Computed values

According to r²SCAN+rVV10, initially bare InP(110), after adsorbing 1.4 N per nm² (1.47 nm² cell) (remark: a rebuilt layer, which a real surface needn't reach; from a provisional projection; this coverage is unstable against its neighbours, or a lower structure was missed) has a mean N-In ICOHP (added N bonded to 2 In and 1 P, with at least one of those over 0.6 Å above it) of -3.87 eV, a mean N-In bond order ICOBI (added N bonded to 2 In and 1 P, with at least one of those over 0.6 Å above it) of 0.59, a mean N-P ICOHP (added N bonded to 2 In and 1 P, with at least one of those over 0.6 Å above it) of -10.44 eV and a mean N-P bond order ICOBI (added N bonded to 2 In and 1 P, with at least one of those over 0.6 Å above it) of 1.18.